Simulation summary

Q: What does r2SCAN meta-GGA give for HfZr<sub>2</sub>Ni<sub>4</sub>Ge<sub>4</sub> (Immm)?
A: The reflectivity at 450 nm is 49 %, the reflectivity at 550 nm is 49 %, the reflectivity at 633 nm is 51 % and the reflectivity at 650 nm is 51 %.